## clean amorphous HfO2 surface after O-to-S exchange at 5.0 sites per nm², reaction O(surface) + H2S(g) → S(surface) + H2O(g), cell area 1.20 nm²
r²SCAN+rVV10 results
remark: not checked against measurements; a rebuilt layer, which a real surface needn't reach; one patch of a glass that a learned potential made
mean energy of reaction for building up this coverage from zero: 0.14 eV
mean reaction energy between 2.5 nm⁻² and this coverage: 0.44 eV

## cobalt monosilicide (CoSi) (No. 198), C(i), CH4/H2 atmosphere at 1 bar per gas, in the absence of compound formation
r²SCAN+rVV10 on rescaled r²SCAN geometries results
remark: not checked against measurements
log10 of the carbon solubility (atoms per host atom) at 100 °C: -66.3
log10 of the carbon solubility (atoms per host atom) at 400 °C: -34.4
log10 of the carbon solubility (atoms per host atom) at 800 °C: -19.4

## single gas-phase pair of neutral Fe and W atoms, lowest-energy state found, with respect to the isolated atoms
scalar-relativistic LDA results
remark: not checked against measurements
interatomic potential at 0.3 Å: 10505.9 eV
interatomic potential at 0.35 Å: 6956.5 eV
interatomic potential at 0.4 Å: 4697.0 eV
interatomic potential at 0.45 Å: 3262.8 eV
interatomic potential at 0.5 Å: 2330.5 eV
interatomic potential at 0.6 Å: 1250.6 eV

## aqueous cleavage of the Hf-O bond of Hf(OH)3-OAl(OH)2(H2O) (a cluster model of doped or mixed HfO2) by HF, plus 3 explicit H2O, etchant conc. 1 M, route beginning with attachment of the incoming group to the metal
ωB97M-V/SMD//B3LYP-D4 results
remark: this method missed its lab check; the change with temperature is unreliable; the metal has fewer neighbors than in many solids, so may react far more easily than its film; the metal may hold too few waters; ωB97M-V's barriers on metals are below measured ones; forms with a further bridge, which can be much lower, were left out
largest free energy barrier at 80 °C measured from the reactants or any preceding minimum: 53.3 kJ mol⁻¹
log₁₀(k_TST/s⁻¹) per bond (80 °C, [etchant] = 1 M): 5.0

## the Ta-terminated rock-salt TaN(111) / C54 TiSi2(001) junction, listed from the bottom up, matched at 7:3 surface cells, strained by up to 0.3%, each crystal's close-packed rows turned from the last one's by 18°, with a the shortest axis and c the longest
r2SCAN results
remark: an idealized interface
interlayer spacing (between the lower TaN and the upper TiSi2): 2.25 Å
shortest N(lower TaN)–Si(upper TiSi2) interatomic distance: 3.52 Å
shortest N(lower TaN)–Ti(upper TiSi2) interatomic distance: 3.75 Å
shortest Ta(lower TaN)–Si(upper TiSi2) interatomic distance: 2.48 Å
shortest Ta(lower TaN)–Ti(upper TiSi2) interatomic distance: 2.67 Å

## W(110) (clean surface), reaction Ta(NtBu)(NMe2)3 → C10H26N4Ta* + H* (by C-H scission; Ta(NtBu)(NMe2)3 = (tert-butylimido)tris(dimethylamido)tantalum), supercell area of 1.13 nm²
r²SCAN+rVV10 results
d_TS(C–H) of the bond cleaved in the reaction: 1.29 Å
lower bound for the imaginary normal-mode frequency of the first-order saddle point: 665 cm-1
ZPE contribution to the energy of the transition state measured from the separated reactants: -0.19 eV

## rutile tin dioxide, Ga(Sn)-H(i) pair, ground-state structure at each charge state q
HSE06 results
remark: the supercell may bias an open shell's anisotropy; not checked against measurements
formation energy shift per percent of tensile biaxial (001) strain, q = +1, at E_F = E_V: -10 meV/%
strain sensitivity of the defect formation energy under [100] uniaxial tensile stress, signed minimum over orientations (q = +1, Fermi level at VBM): -22 meV/%
strain coefficient of the formation energy (tension positive) for uniaxial loading along [100] with free lateral relaxation, most positive over orientations, charge +1, Fermi level at E_V: 18 meV/%

## molybdenum (Mo) (No. 229), Ir_Mo at the (112) CTB
r2SCAN results
remark: not checked against measurements
E_seg at the site nearest the fault plane, negative for binding: -0.582 eV
E_seg at the most stable site near the fault, negative for binding: -0.589 eV

## amorphous SiO2 with 4.1 OH per nm², reaction O-[C5H13O2Si]* + MoCl5 → O-MoCl4* + [C5H13O2Si]Cl at a full inhibitor layer of trimethoxy(propyl)silane (bound by Si(nPr)(OMe)3 + H* → SiC5H13O2* + CH4O; 2.8 per nm²), less one molecule per cell,, 1.45 nm² cell, gas at 10 Pa
transition-state theory on optB88-vdW//r²SCAN+rVV10 results
remark: not checked against measurements; one patch of a glass that a learned potential made; the slab has a lower form; with estimated vibrations
log10 k_fwd (k_fwd in s⁻¹, adsorbed reactant) at 400 °C: -5.2

## OH⁻-mediated Ge–O bond scission in the GeO2 model cluster Ge(OH)3-OGeH3 in water, extra explicit waters: 3, etchant: 1 M, mechanism: associative
ωB97M-V/C-PCM//B3LYP-D4 results
remark: this method missed its lab check
largest free energy barrier at 25 °C measured from the reactants or any preceding minimum: 36.0 kJ mol⁻¹
log₁₀(k_TST/s⁻¹) per bond (25 °C, [etchant] = 1 M): 6.5

## CH2NCHC(CH2)O* + O* → CH2C(O)CHNCH* + OH* on Cu(111)
r²SCAN+rVV10//rev-vdW-DF2 results
remark: not checked against measurements
reaction energy relative to isolated adsorbed species, without coadsorbate interactions: 0.22 eV

## N-decorated (11-22)[1-100] symmetric tilt grain boundary in hcp Ru, interstitial solute, N/A = 4.23 nm⁻²
r²SCAN + Landauer transport results
remark: this method missed its lab check on pure metals' clean boundaries; may not be converged
added area-specific resistance vs. the undoped boundary: 0.15 fΩ m²
Sharvin-corrected specific resistance: 0.542 fΩ m²
mean reflection coefficient for electrons: 47.6 %
Landauer conductance per unit area: 0.8784 ×10¹⁵ S/m²

## a-InGaZnO (In:Ga:Zn = 3:1:2), In atom (bonded to 5 O; 3.96 Å from the defect) at an O vacancy holding one H (charge +1; as H on metal; the missing O was bonded to 2 In, 1 Ga and 1 Zn; nearest metals In at 2.0 Å, In at 2.2 Å, Ga at 2.3 Å, Zn at 2.9 Å and Ga at 3.3 Å)
r2SCAN results
remark: not checked against measurements; a learned potential made the glass; without the cell's charged background, about 0.2 eV higher per unit of positive charge; with the core hole its sign may differ
In 1s binding energy shift in the initial-state approximation, relative to the In mean in the pristine film: -0.13 eV
In 1s binding energy shift in the initial-state approximation, relative to the same atom without the defect: -0.08 eV

## N GB diffusion in fcc Rh (along the Σ7 (321)[-111] symmetric tilt GB)
PBEsol results
remark: the same calculation in r2SCAN missed its lab check
substitutional nitrogen energy relative to the most stable nitrogen state there: 0.70 eV
ΔE(N_i) relative to the most stable N state there: 0.00 eV

## amorphous In2O3, In atom (bonded to 5 O; 3.16 Å from the defect) at an O vacancy holding two H (charge 0; as two H on metals; the missing O was bonded to 4 In; nearest metals In at 2.1 Å, In at 2.4 Å, In at 2.7 Å, In at 2.8 Å and In at 3.5 Å)
r2SCAN results
remark: not checked against measurements; a learned potential made the glass; includes a lasting rearrangement of the glass; with the core hole its sign may differ
In 1s binding energy shift in the initial-state approximation, relative to the In mean in the pristine film: 0.19 eV
In 1s binding energy shift in the initial-state approximation, relative to the same atom without the defect: 0.17 eV

## the reactant complex of the gas-phase ligand exchange Ni(CH2CHCH2)Cp + AlI3 → NiCpI + Al(CH2CHCH2)I2, singlet
ωB97M-V//ωB97X-D3(BJ) results
remark: not checked against measurements
relative enthalpy ΔH at 298 K (isolated reactants taken as zero): -47.0 kJ mol⁻¹

## gas-phase dissociative ionization e⁻ + HCOOMe → CH3OCO + H⁺ + 2 e⁻, parent molecule: methyl formate
PBE0-D3(BJ)//ωB97X-D3(BJ) results
thermochemical onset at 0 K: 17.72 eV

## monoclinic zirconia (No. 14), C(O), charge -2, on the O site with 4 Zr at 2.15 to 2.27 Å, atom: C with 4 Zr at 2.12 to 2.17 Å and 3 O at 2.64 to 2.73 Å, part of the defect
PBEsol ΔSCF on r²SCAN geometries results
remark: such values missed their lab check; less sure, as charge may have moved towards the hole
C 1s core-level binding energy shift relative to interstitial C in charge state +4: -11.09 eV

## the gas-phase dissociative ionization e⁻ + WO2I → WOI + O⁺ + 2 e⁻
CCSD(T)//ωB97X-D3(BJ) results
remark: not checked against measurements; a large triples correction
thermochemical onset at 0 K: 20.62 eV

## H⁻ formation from gaseous GeH2F by electron-induced ion-pair dissociation, leaving GeHF⁺
ωB97M-V//ωB97X-D3(BJ) results
remark: not checked against measurements
thermochemical onset at 0 K: 10.74 eV

## homogeneous gas-phase silylation step Co(CH2CHCH2)(CO)3 + Si2H6 → Co(SiH3)(CO)3 + SiH3CH2CHCH2
transition-state theory with Eckart tunneling on ωB97M-V//ωB97X-D3(BJ) results
remark: not checked against measurements; part of the path wasn't followed, so the barrier may be higher
log10 of the fraction of collisions leading to reaction at 100 °C (high-pressure limit): -16.5
log10 of the fraction of collisions leading to reaction at 200 °C (high-pressure limit): -14.2
log10 of the fraction of collisions leading to reaction at 300 °C (high-pressure limit): -12.7
log10 of the fraction of collisions leading to reaction at 400 °C (high-pressure limit): -11.6

## a-InGaZnO (In:Ga:Zn = 2:1:1), O atom (neighbours Ga at 1.87 Å (which has 5 O), In at 2.06 Å (6 O), In at 2.10 Å (5 O)), non-defective cell, melt-quench realization 3, spectrum broadened by 1 eV, photon energies calibrated using the experimental ZnO peak
r²SCAN with a full core hole results
remark: not checked against measurements; a learned potential made the glass
maximum cross-section σ_max of the 1st of 3 O K-edge absorption peaks: 0.77 Mb
absolute height of the 2nd of 3 peaks in the oxygen K-edge absorption spectrum: 0.80 Mb
O K-edge XANES intensity at the top of peak 3 of 3 (as a cross section): 0.88 Mb

## second intermediate in the aqueous cleavage of the Ge-Si bond of Ge(OSiH3)3-SiH3 (a cluster model of SiGe under its native oxide) by OH⁻, 3 further explicit waters, etchant at 1 mol/L, associative path; at this point: with the bond broken and a new group on the center
ωB97M-V/SMD//B3LYP-D4 results
charge of the central Ge in Knizia's intrinsic atomic orbital scheme: 1.77 e
q_IAO(leaving Si): -0.24 e

## alpha-Al2O3 (R-3c), C on O's site next to interstitial H, charge +1
r2SCAN results
average Bader charge of 2 O atoms 2.7 Å from the defect center: -1.67 e
atoms-in-molecules (AIM) charge of one oxygen atom 2.8 Å from the defect's center: -1.68 e
atoms-in-molecules (AIM) charge of one aluminum atom 2.8 Å from the defect's center: 2.51 e
atoms-in-molecules (AIM) charge of one aluminum atom 2.9 Å from the defect's center: 2.51 e
atoms-in-molecules (AIM) charge of one oxygen atom 3.0 Å from the defect's center: -1.66 e
average Bader charge of 2 O atoms 4.2 Å from the defect center: -1.67 e